First-principles data

Crystal, Symmetry, Case, Method, Remark, γ_surf [J/m²]
triclinic GaAuTe₃, No. 2, "(010)-oriented surface, 12.8 Å film", BLYP, doubtful: it includes the strain energy of another functional's geometry, -0.03
monoclinic IrFe₂, No. 12, "(100)-oriented surface, 8.3 Å film", r2SCAN, -, 2.81
LaRu2P2, I4/mmm, "(101) surface, 7.5 Å film", PET-OMat-S (machine-learned potential), -, 1.47
SrMgIn3, I-4m2, "(100) surface, 4.7 Å film", SCAN+rVV10, doubtful: it includes the strain energy of another functional's geometry, 0.80
W3MoCr2, P4/mmm, "(110) surface, 6.5 Å film", r2SCAN, -, 3.42
monoclinic In₃P₂As, No. 5, "(100)-oriented surface, 18.9 Å film", r2SCAN, -, 0.69
tetragonal CuPt₂W, No. 123, "(110)-oriented surface, 7.8 Å film", r2SCAN, -, 2.54
monoclinic Al₆PAs₅, No. 8, "(010)-oriented surface, 6.0 Å film", PBEsol, -, 0.87
orthorhombic HgCd₄SSe₄, No. 44, "(100)-oriented surface, 6.4 Å film", HISS, doubtful: it includes the strain energy of another functional's geometry, 0.37
trigonal Al₃InP₂Sb₂, No. 156, "(112̄0)-oriented surface, 6.3 Å film", LDA, doubtful: it includes the strain energy of another functional's geometry, 0.71
monoclinic Al₄Cu₂Ti₃, No. 12, "(110)-oriented surface, 11.2 Å film", HISS, doubtful: it includes the strain energy of another functional's geometry, 2.07
Sr4Pt2Au, R-3m, "(10-11) surface, 8.8 Å film", LDA, doubtful: it includes the strain energy of another functional's geometry, 0.65
monoclinic Zn₂HgCdTe₄, No. 8, "(010)-oriented surface, 11.1 Å film", r2SCAN, -, 0.20
monoclinic GaIr₂Ti₈, No. 12, "(100)-oriented surface, 11.3 Å film", HSE06, doubtful: it includes the strain energy of another functional's geometry, 2.53
monoclinic ordered CdS₀.₇₅Te₀.₂₅, No. 8, "(010)-oriented surface, 10.6 Å film", HSE06, -, 0.26
LuSeO3Cl, Pnma, "(010) surface, 10.2 Å film", r2SCAN, -, 0.48